{"formula": "Rh5Ni (1 1 0) surface", "sg": "P4/mmm", "case": "5.7 Å thick", "xc": "vdW-DF2", "electron work function [eV]": 5.0}
{"formula": "Y2Cu2O5", "sg": "C2/m", "case": "(100) surface, 17.2 Å film", "xc": "r²SCAN", "electron work function [eV]": 4.9}
{"formula": "SrAuAg (11-20) surface", "sg": "P-6m2", "case": "7.1 Å thick", "xc": "rMS-RPBEl", "remark": "doubtful", "electron work function [eV]": 3.2}
{"formula": "Ta2NiSi2 (1 0 0) surface", "sg": "C2/m", "case": "8.3 Å thick", "xc": "GGA-PBEsol", "electron work function [eV]": 4.5}